Simulation summary

formula, symmetry, case, functional, lattice strain perpendicular to the (0001) planes [%]
IrAl3, "P63/mmc, hexagonal", biaxially strained by -4.5% in the (0001) plane, r2SCAN, 1.492
AlBN2, R3m, -1.6% biaxial strain in the (0001) plane, PBEsol, 0.480
layered LiNbO2, -, biaxially strained by -1.5% in the (0001) plane, PBEsol, 0.557
ScInN2, "R3m, rhombohedral", biaxially strained by +1.6% in the (0001) plane, PBEsol, -1.263
CaZn2Sb2, "P-3m1, trigonal", biaxially strained by -1.5% in the (0001) plane, r2SCAN, 0.929
Ge3Si, "P3m1, trigonal", biaxially strained by -1.5% in the (0001) plane, r2SCAN, 0.387
Ti2CS, "P63/mmc, hexagonal", biaxially strained by -2% in the (0001) plane, PBEsol, 1.214
α-GeTe, -, biaxially strained by +2% in the (0001) plane, r2SCAN, -2.001
NaYSe2, R-3m, -0.8% biaxial strain in the (0001) plane, PBEsol, 0.631
O3-NaRhO2, R-3m, -3% biaxial strain in the (0001) plane, PBEsol, 2.953
B2PSb, "R3m, rhombohedral", biaxially strained by +2% in the (0001) plane, PBEsol, -0.503
kotulskite (PdTe), -, biaxially strained by -0.75% in the (0001) plane, PBEsol, 0.779
ScGaN2, "P3m1, trigonal", biaxially strained by -2% in the (0001) plane, PBEsol, 2.287
InAlN2, "R3m, rhombohedral", biaxially strained by -1.5% in the (0001) plane, PBEsol, 0.774
Al2PAs, "P3m1, trigonal", biaxially strained by +1.2% in the (0001) plane, PBEsol, -0.597
CaMg2Sb2, "P-3m1, trigonal", biaxially strained by +0.5% in the (0001) plane, PBEsol, -0.337